DFT results

| crystal | symmetry | case | method | remark | substitution energy [eV] |
|---|---|---|---|---|---|
| B11 AgTi | P4/nmm, #129 | Sc substituting for Ti (Sc_Ti), 1 of 16 replaced | DFT-PBEsol | - | 0.14 |
| ordered Ge0.5625Si0.4375 | P3m1, #156 | In substituting for Ge (In_Ge) (site 6 of 9), 1 of 27 replaced | DFT-PBEsol | - | 0.87 |
| ferroelectric LN | - | Pt substituting for Nb (Pt_Nb), 1 of 8 replaced | DFT-PBEsol | - | 9.06 |
| CeP2Ru2 | I4/mmm, #139 | Se substituting for P (Se_P), 1 of 10 replaced | DFT (LDA) | doubtful: it includes the strain energy of another functional's geometry | 1.70 |